Calculated properties

monoclinic HfO2 in P21/c, interstitial Au, charge 0, spin 1/2, about C1 symmetry, nucleus: O with 3 Hf at 2.12 to 2.23 Å and 1 Au at 2.26 Å, 2.26 Å from the atom with the most spin by r2SCAN on HSE06 geometries (remark: this charge is never the stable one) => electric quadrupole interaction constant eQV_zz/h of O-17 -2.80 MHz, Voronoi spin population of the atom 0.186 electrons